Computed values

Crystal & Symmetry & Case & Theory & Result \\
\hline
Ag2HgSe2 & C2/m & (001) surface & r2SCAN+rVV10 & surface energy 0.35 J/m2 \\
cubic In$_{16}$PbAs$_{15}$ & I$\bar{4}$3m, cubic & no spin & r2SCAN+rVV10 & formation energy -0.30 eV/atom \\